* Ra₂MgO₃(112) surface [Immm]: r2SCAN+rVV10 surface energy per unit area 0.34 J m-2
* Zr₂ZnN [Cmcm]: r2SCAN, for the best-conducting or the mean polarisation (remark: above a zero of ε1 at 1.52 eV that is too damped to count) first plasmon energy Ep (best-conducting or mean polarisation) 15.36 eV